We ran r²SCAN on lattice diffusion of Fe in fcc Cu (remark: this method missed its lab check) and found that its migration barrier of the pair of substitutional Fe and a vacancy on Cu sites is 0.79 eV.